Simulation summary

alpha-O₈S₂Zr / a fit to the RPA's screening (on r2SCAN's bands) / screening wavenumber: 1.38 Å⁻¹
ordered Hf₀.₅Ti₀.₅O₂ in P2₁2₁2 / a fit to the RPA's screening (on r2SCAN's bands) / screening wavenumber: 1.46 Å⁻¹
Ge₃Os₂ in P4̄c2 / a fit to the RPA's screening (on r2SCAN's bands) / screening wavenumber: 1.44 Å⁻¹
CdGaNO in Pca2₁ / a fit to the RPA's screening (on r2SCAN's bands) / screening wavenumber: 1.35 Å⁻¹
hexagonal tungsten bronze-type AlF₃ / a fit to the RPA's screening (on r2SCAN's bands) / screening wavenumber: 1.46 Å⁻¹
HgSe₄SiTl₂ in I4̄2m / a fit to the RPA's screening (on r2SCAN's bands) / screening wavenumber: 1.19 Å⁻¹
B₂C₆Ca in Fmm2 / a fit to the RPA's screening (on r2SCAN's bands) / screening wavenumber: 1.25 Å⁻¹
Ga2Te3 in Cc / a fit to the RPA's screening (on r2SCAN's bands) / screening wavenumber: 1.15 Å⁻¹
Ag₂S₃Si in Cc / a fit to the RPA's screening (on r2SCAN's bands) / screening wavenumber: 1.31 Å⁻¹
Hf₅K₄O₁₂ in P3̄m1 / a fit to the RPA's screening (on r2SCAN's bands) / screening wavenumber: 1.41 Å⁻¹
ZrOTe in P4/nmm / a fit to the RPA's screening (on r2SCAN's bands) / screening wavenumber: 1.29 Å⁻¹
chalcopyrite MgSnAs2 in I-42d / a fit to the RPA's screening (on r2SCAN's bands) / screening wavenumber: 1.13 Å⁻¹
ordered Sc₀.₂₅Al₀.₇₅N in Amm2 / a fit to the RPA's screening (on r2SCAN's bands) / screening wavenumber: 1.38 Å⁻¹
HgMg₂Se₅Zn₂ in I4̄m2 / a fit to the RPA's screening (on r2SCAN's bands) / screening wavenumber: 1.17 Å⁻¹
Mg₃SeTe₂ in Cc / a fit to the RPA's screening (on r2SCAN's bands) / screening wavenumber: 1.11 Å⁻¹
BaCu₂S₄Sn in P3₁21 / a fit to the RPA's screening (on r2SCAN's bands) / screening wavenumber: 1.23 Å⁻¹
wurtzite-stannite Ag₂GeS₄Zn / a fit to the RPA's screening (on r2SCAN's bands) / screening wavenumber: 1.27 Å⁻¹
MgZn2Se3 in Cmc21 / a fit to the RPA's screening (on r2SCAN's bands) / screening wavenumber: 1.19 Å⁻¹
ZnPo in F-43m / a fit to the RPA's screening (on r2SCAN's bands) / screening wavenumber: 1.14 Å⁻¹
Bi₂O₄Sr in C2/m / a fit to the RPA's screening (on r2SCAN's bands) / screening wavenumber: 1.29 Å⁻¹
HO₈V₃ in P2₁/m / a fit to the RPA's screening (on r2SCAN's bands) / screening wavenumber: 1.37 Å⁻¹
CCdN₂ in R3̄m / a fit to the RPA's screening (on r2SCAN's bands) / screening wavenumber: 1.37 Å⁻¹
O₇Sc₂Ti₂ in Fd3̄m / a fit to the RPA's screening (on r2SCAN's bands) / screening wavenumber: 1.44 Å⁻¹
wurtz-stannite CdLi₂S₄Sn / a fit to the RPA's screening (on r2SCAN's bands) / screening wavenumber: 1.20 Å⁻¹
CaIn₂P₂ in P6₃/mmc / a fit to the RPA's screening (on r2SCAN's bands) / screening wavenumber: 1.20 Å⁻¹
O₄SnZr in Cmmm / a fit to the RPA's screening (on r2SCAN's bands) / screening wavenumber: 1.43 Å⁻¹
ordered Mg₀.₅Zn₀.₅S in P4̄m2 / a fit to the RPA's screening (on r2SCAN's bands) / screening wavenumber: 1.24 Å⁻¹
BGa₇N₈ in Cm / a fit to the RPA's screening (on r2SCAN's bands) / screening wavenumber: 1.43 Å⁻¹
Mg₂S₄SeZn₃ in I4̄m2 / a fit to the RPA's screening (on r2SCAN's bands) / screening wavenumber: 1.23 Å⁻¹
BeCd₃Se₄ in P4̄3m / a fit to the RPA's screening (on r2SCAN's bands) / screening wavenumber: 1.20 Å⁻¹
Al2GeSe in I-42d / a fit to the RPA's screening (on r2SCAN's bands) / screening wavenumber: 1.15 Å⁻¹
CdSiAsP in I212121 / a fit to the RPA's screening (on r2SCAN's bands) / screening wavenumber: 1.22 Å⁻¹